Crystal & Symmetry & Case & Method & Remark & Result \\
\hline
SrCu2Ga & R-3m & - & DFT (PBE) & - & density ρ 5.53 g/cm³; decomposition energy ΔE$_{d}$ (compound minus competing phases) -22 meV atom⁻¹; energy of cohesion 3.08 eV atom⁻¹; density of states at the Fermi level 0.50 per eV per atom \\
cubic DyInNi$_{4}$ & F-43m & - & DFT (PBE) & - & enthalpy of formation -0.39 eV atom⁻¹ \\
monoclinic Fe$_4$DyLa$_3$O$_{12}$ & Pm & - & r2SCAN linear response, Monte Carlo & - & Néel point calculated by the linear-response method 641 K \\
LiCaCoF6 & P-31c & element: Li & DFT (r2SCAN) & - & mean binding energy of lithium in the compound 5.74 eV atom⁻¹; average voltage for complete lithium deintercalation 5.74 V; volume change upon lithium uptake relative to the lithium-free structure -0.7 %; decomposition energy after full lithium extraction (negative if stable) 6 meV atom⁻¹; theoretical specific energy as a cathode material for lithium batteries 699 Wh/kg \\
hexagonal Cs$_{2}$Ge$_{3}$O$_{9}$Sn & P6$_{3}$/m & - & DFT (r2SCAN) & - & enthalpy of formation -1.94 eV atom⁻¹ \\
Zn2PN3 & Imm2 & - & DFT (r2SCAN) & - & enthalpy of formation -0.46 eV atom⁻¹ \\
cubic AgCoCs$_{2}$I$_{6}$ & Fm-3m & - & DFT (r2SCAN) & - & decomposition energy ΔE$_{d}$ (compound minus competing phases) 71 meV atom⁻¹; energy of cohesion 2.48 eV atom⁻¹ \\
CdCl2-type Cl$_{2}$Ni & - & - & PBE+U+D3 & - & optical permittivity ε$_{opt}$ 3.71; wavenumber of the lowest optical phonon at the Γ point 161 cm⁻¹; highest Γ-point phonon frequency including LO–TO splitting 293 cm⁻¹ \\
BaMnSbP & P4/nmm & - & DFT (r2SCAN) & - & largest atom-resolved magnetic moment 3.92 μ_B; μ_0M_s 0.00 T; magnitude of the spin polarisation of the Fermi-level density of states 0.0 %; E(lowest non-FM order) − E(FM) -399 meV per magnetic atom \\
monoclinic HfPbS$_{4}$Tl$_{2}$ & C2/c & - & r2SCAN+rVV10 & - & enthalpy of formation -1.06 eV atom⁻¹ \\
orthorhombic Cs$_{2}$LiO$_{4}$Ru & Cmc2$_{1}$ & - & DFT (r2SCAN) & the magnetic order is undecided & net magnetization 0.12 μB/atom \\
monoclinic AsBiPoS$_{2}$ & P2$_{1}$/c & - & hybrid DFT (HSE06) & - & calculated smallest direct band-gap energy E$_{g}$,dir 1.53 eV \\
AgMgF5 & Imma & - & DFT (r2SCAN) & - & net magnetization 0.00 μB/atom \\
monoclinic Co$_{2}$Fe$_{2}$MnO$_{8}$Sn & C2/m & - & r2SCAN+U & - & bipolar splitting 0.74 eV \\
orthorhombic Al$_{2}$ClFO$_{2}$ & Pmmn & - & r2SCAN+rVV10 & - & net magnetization 0.00 μB/atom \\
orthorhombic BaCaGe & Pnma & - & DFT (PBE) & - & calculated band gap 0.22 eV \\
orthorhombic N$_{3}$NaTi$_{2}$ & Cmc2$_{1}$ & - & DFT (r2SCAN) & - & calculated smallest direct band-gap energy E$_{g}$,dir 2.32 eV \\
orthorhombic AgRaO$_2$Br & Cmcm & - & hybrid DFT (HSE06) & - & calculated smallest direct band-gap energy E$_{g}$,dir 2.99 eV \\
Pd3Zn4 & C2/m & - & DFT (r2SCAN) & - & atomic volume 14.0 Å^3/atom \\
hexagonal Fe$_{3}$Lu$_{2}$Si & P6$_{3}$/mmc & - & DFT (r2SCAN) & - & atomic volume 15.6 Å^3/atom \\
Cs4Ni3IrO8 & Amm2 & - & DFT (r2SCAN) & the magnetic order is undecided & net magnetization 0.06 μB/atom \\
SnBrCl & R-3 & - & r2SCAN+rVV10 & - & enthalpy of formation -0.97 eV atom⁻¹ \\
rhombohedral K$_{2}$ScSe$_{4}$Y & R-3m & - & r2SCAN+rVV10 & - & enthalpy of formation -1.97 eV atom⁻¹ \\
RhTe & P63/mmc & - & DFT (r2SCAN) & - & enthalpy of formation -0.34 eV atom⁻¹ \\